First-principles data

Formula  Space group  Case  Method  Result
Pt2Mo-type MoNi2  -  -  HSE06 hybrid DFT  density of states within about 0.2 eV of the Fermi energy 0.445 states/eV per atom; average electron speed at the Fermi level 6.130 10⁵ m/s
Au2AgZn  P4/mmm, no. 123  P = 12 GPa  HSE06 hybrid DFT  density of states within about 0.2 eV of the Fermi energy 0.242 states/eV per atom; average electron speed at the Fermi level 11.36 10⁵ m/s
RhNiAl2  Cm, no. 8  -  HSE06 hybrid DFT  density of states within about 0.2 eV of the Fermi energy 0.276 states/eV per atom; average electron speed at the Fermi level 6.776 10⁵ m/s
Si5C3  Amm2, no. 38  P = 4 GPa  HSE06 hybrid DFT  density of states within about 0.2 eV of the Fermi energy 0.251 states/eV per atom